Calculated properties

Compound & Space group & System & Method & Result \\
\hline
NaAg6O8 & Fm-3m & - & DFT-r2SCAN & volume 15.7 Å³/atom \\
CH3BF2 & P21/m & - & r2SCAN+D4 & energy of formation -1.29 eV/atom \\
barium mercury hydride (Ba2HgH6) & Fm-3m & - & DFT-r2SCAN & calculated least direct gap 1.60 eV \\
erbium molybdenum boride (Er3Mo2B10) & P2/m & - & DFT-PBE & volume 10.8 Å³/atom \\
CaRu4Ge4Sb2 & I-42m & spin-paired calculation & DFT-r2SCAN & bulk modulus 142 GPa \\
K3Ca2Cm3S8 & R-3m & - & DFT-r2SCAN & largest atomic moment 6.70 μB \\
YSI & Pmmn & - & DD-r2SCANH with spin-orbit coupling & excess of the least direct gap over the band gap by DD-r2SCANH 0.00 eV \\
BaCo(CO3)2 & R-3 & - & DFT-r2SCAN & net moment 0.00 μB/atom \\
strontium hafnium rhenium oxide (Sr2HfReO6) & P21/c & - & DFT-r2SCAN & net moment 0.00 μB/atom \\
lithium nickel copper boride (LiNi2CuB2) & P62 & - & DFT-r2SCAN & volume 9.7 Å³/atom \\
intermetallic LaFe2Rh2 & I4/mmm & - & DFT-PBE & energy of formation -0.18 eV/atom \\
IrSeBr & Pnma & - & DFT-r2SCAN & electronic permittivity by r2SCAN 13.35 \\